First-principles data

DFT-r2SCAN predicts that rhombohedral BaPdAuIn (space group R3m, no. 160) has a plasma frequency of 5.04 eV, a rms Fermi velocity of 7.54 ×10⁵ m/s, a resistivity times mean free path of 16.0 ×10⁻¹⁶ Ω m², a lowest plasma frequency of 2.54 eV, a highest plasma frequency of 5.91 eV and a resistivity times mean free path along best axis of 12.2 ×10⁻¹⁶ Ω m².
DFT-r2SCAN predicts that orthorhombic Y3MgPd3 (space group Cmcm, no. 63) has a formation energy of -0.78 eV per atom.